DFT results

compound & space group & case & method & remark & isotropic ²⁷Al HFCC [MHz] & axial part b of the aluminum-27 hyperfine interaction (A∥ = A$_{iso}$ + 2b) [MHz] \\
\hline
wurtzite AlN & No. 186 & $\mathrm{Ti_{Al}}$-$\mathrm{Zr_{Al}}$ pair, charge 0, spin 1, about Cs symmetry, nucleus: Al with 4 N at 1.86 to 1.89 Å, 5.46 Å from the atom with the most spin, mean of 2 alike & PBEsol on HSE06 geometries & the ground state is unsure; the isotropic part lacks core polarization & 6.56 & 0.47 \\
α-Al$_{2}$O$_{3}$ & - & $\mathrm{Hf_{Al}}$-$\mathrm{Hf_{Al}}$ pair, charge +1, spin 1/2, about D3 symmetry, nucleus: Al with 6 O at 1.81 to 2.00 Å, 2.92 Å from the atom with the most spin, mean of 6 alike & r2SCAN on HSE06 geometries & the isotropic part lacks core polarization & 4.12 & 0.39 \\
bixbyite In2O3 & Ia-3 & Al on In's site next to Mo on In's site, charge +1, spin 1, on the In site with 6 O at a mean 2.18 Å and the In site with 6 O at a mean 2.19 Å, about C1 symmetry, nucleus: Al with 6 O at 1.94 to 2.15 Å, part of the defect, 3.3 Å from the atom with the most spin & HSE06 & the isotropic part lacks core polarization & 11.8 & 0.81 \\